HSE run on hexagonal Gd₃Se₄O₁₂F (P6₃mc) finished: electronic contribution to the dielectric constant = 2.94, RI = 1.72, optical birefringence = 0.017, below-bandgap Fresnel reflectance = 0.069, electronic contribution to the polarizability = 30.8 Å³ per formula unit
r²SCAN run on monoclinic MgSr₃Ge₂O₈ (C2/c) finished: electronic contribution to the dielectric constant = 3.23, ionic dielectric constant ε_ion = 12.3, RI = 1.80, optical birefringence = 0.033, below-bandgap Fresnel reflectance = 0.081, electronic contribution to the polarizability = 19.3 Å³ per formula unit
HSE run on cubic SrF2 (Fm-3m) finished: electronic contribution to the dielectric constant = 2.10, RI = 1.45, optical birefringence = 0.000, below-bandgap Fresnel reflectance = 0.034, electronic contribution to the polarizability = 3.11 Å³ per formula unit; vs observed: electronic permittivity = 2.07 (fluorite), refractive index = 1.442 (at 589 nm, 298 K)
r²SCAN run on jeremejevite Al₆B₅O₁₅F₃ finished: electronic contribution to the dielectric constant = 2.68, ionic dielectric constant ε_ion = 3.59, RI = 1.64, optical birefringence = 0.007, below-bandgap Fresnel reflectance = 0.058, electronic contribution to the polarizability = 22.2 Å³ per formula unit; vs observed: refractive index = 1.64 (jeremejevite, at 589 nm, birefringent, single value), size of the birefringence = 0.008 (jeremejevite, at 589 nm)